Computed values

At the DFT (LDA) level, the point defect V(Zn)⁰ (site 1 of 4) in ordered ZnS0.75Se0.25 in P3m1, #156 (supercell of 32 atoms) (remark: doubtful) shows a total spin moment per cell of 0.146 μ_B and a maximum spin magnetic moment on a single atom of 0.024 μ_B.
At the DFT-PBEsol level, a (10-10)-oriented surface of wurtzite magnesium oxide in P6_3mc, #186 (14.3 Å thick film) shows an electron affinity (EA) of 2.58 eV. As measured, MgO (Fm-3m) has an electron affinity of 0.85 eV.